Compound; Space group; System; Functional; Remark; Result
Ni₃In₂; #194; -; HSE06 hybrid DFT; doubtful: it includes the strain energy of another functional's geometry; ΔH_f -0.2 eV per atom
Ga3P2As; Pmn21; neutral Ga vacancy (next to 1 As and 3 P), 24-atom cell, from the pure elements; r2SCAN-L; doubtful: it includes the strain energy of another functional's geometry; formation energy E_f 4.1 eV
Au8Sn2SiGeSb4; C2/m; -; optB88-vdW; doubtful: it includes the strain energy of another functional's geometry; ΔH_f 0.1 eV per atom
YPt₂Pd; #123; -; r2SCAN meta-GGA; -; DOS near E_F (about ±0.4 eV) 0.640 states/eV per atom
KPF₆(112̄0) surface; #148; 14.6 Å thin film; PBEsol+D3; doubtful: it includes the strain energy of another functional's geometry; surface energy per unit area 0.2 J m⁻²
La2CrGa6; Fm-3m; -; HSE06 hybrid DFT; not the ground state; "DOS near E_F (about ±0.4 eV) 0.297 states/eV per atom; degree of spin polarisation around E_F -9.25 %; max. atomic spin moment m_s 3.281 μB"
Ba₂IrAgN; #123; V_N×, 30-atom simulation cell; HSE06 hybrid DFT; -; DOS near E_F (about ±0.4 eV) 0.377 states/eV per atom
reidite (ZrSiO₄); -; K_Zr, 1/4 substitution; DFT-LDA; -; "net spin magnetisation per cell 3 μB; max. atomic spin moment m_s 0.368 μB"